Computed values

Task: estimate the r2SCAN meta-GGA result for SrHf2N3 in No. 71.
Answer: least plasma energy over polarisations 4.66 eV, ratio of the second-greatest to the greatest of the three principal plasma energies 1, share of sunlight that a flat surface absorbs 48 %, transmittance of daylight through a film 10 nm thick 91 %, plasmonic quality −ε1/ε2 at 633 nm 0.03 and reflectance at 633 nm 20 %

Task: estimate the r2SCAN meta-GGA result for Sc4NbN5 in I4/m.
Answer: least plasma energy over polarisations 4.23 eV, ratio of the second-greatest to the greatest of the three principal plasma energies 0.73, share of sunlight that a flat surface absorbs 50 %, transmittance of daylight through a film 200 nm thick 2 %, plasmonic quality −ε1/ε2 at 555 nm 0.00 and reflectance at 555 nm 15 %

Q: What does r2SCAN+rVV10 give for K3C4S in No. 156?
A: The least plasma energy over polarisations is 0.00 eV, the ratio of the second-greatest to the greatest of the three principal plasma energies is 1, the share of sunlight that a flat surface absorbs is 62 %, the transmittance of daylight through a film 10 nm thick is 97 %, the plasmonic quality −ε1/ε2 at 1064 nm is 0.12 and the reflectance at 1064 nm is 73 %.

Task: estimate the r2SCAN meta-GGA result for ScWC2 in P63/mmc (wavelength: 633, thickness: 10).
Answer: least plasma energy over polarisations 3.45 eV, ratio of the second-greatest to the greatest of the three principal plasma energies 1, reflectance at 633 nm 39 %, plasmonic quality −ε1/ε2 at 633 nm 0.00, lightness L* 66 and redness a* 10